{"formula": "ScInN2", "sg": "P3m1, #156", "case": "+3.6% biaxial strain in the (0001) plane", "xc": "GW (G0W0 from PBE)", "calculated lowest direct band-gap energy E_dir [eV]": 1.546}
{"formula": "RbLaMn4As4", "sg": "C2/m, #12", "case": "+2.25% shear strain between [010] and [001]", "xc": "DFT-PBE", "mean nearest-neighbor separation [Å]": 2.640, "minimum distance from La to its nearest neighbors [Å]": 3.210, "d_max from La to its first coordination shell [Å]": 4.052}
{"formula": "GeBiSbS4", "sg": "R3m, #160", "case": "-1% biaxial strain in the (0001) plane", "xc": "rev-vdW-DF2", "remark": "doubtful: the gap is so narrow that the bands may be inverted", "conduction-band effective mass [m₀]": 0.73}
{"formula": "WReSe3Te", "sg": "P3m1, #156", "xc": "PBE+D3(BJ)", "density of states within about 0.2 eV of the Fermi energy [states/eV per atom]": 0.510, "spin polarization near EF [%]": 18.93, "largest on-site spin moment [μB]": 0.420}